| crystal | functional | remark | 0 K thermochemical threshold energy [eV] |
|---|---|---|---|
| gas-phase dissociative ionization e⁻ + Rh(EtCp) → Rh + EtCp⁺ + 2 e⁻ | ωB97M-V//ωB97X-D3(BJ) | not checked against measurements; a ground state's spin is unsure; an atom's spin-orbit lowering may be too small | 11.15 |
| gas-phase dissociative ionization e⁻ + SnEt2 → SnEt + C2H5⁺ + 2 e⁻ | r2SCAN-D4//ωB97X-D3(BJ) | not checked against measurements | 10.22 |